Simulation summary

Calculations on ordered Cd0.5Zn0.5S in I-42d with Stillinger-Weber (force field) yield a V/N of 22 Å3/atom. With DFT-PBEsol, we obtain for CdMn2O3 in C2/m (no spin) a V/N of 10 Å3/atom. Calculations on SiO2 in Ima2 with DFT-PBE yield a distance from Si to its farthest first-shell neighbor of 1.640 angstrom. Calculations on a two-dimensional crystal of Ga4In2Se3S3 (+1.5% uniaxial strain along a shortest lattice vector) with HSE06@PBE (remark: doubtful) yield a valence band maximum below the vacuum level of 6.4 eV.